CF3C(O)CCOH/Rh(100) adsorption system
functional: rev-vdW-DF2
zero-point energy change on adsorption: 0.01 eV
net Bader charge on the adsorbate: -0.79 e
work function change on adsorption (one adsorbate per 1.16 nm²): 0.23 eV
highest harmonic wavenumber of the adsorbate: 3571 cm-1

Al(N(CH3)2)2(Me-amd) adsorbed on Al-terminated Ni2Al3(10-11), Me-amd: N,N'-dimethylacetamidinate
functional: rev-vdW-DF2
zero-point energy change on adsorption: 0.05 eV
work function change on adsorption (one adsorbate per 1.93 nm²): -0.36 eV
highest harmonic wavenumber of the adsorbate: 3086 cm-1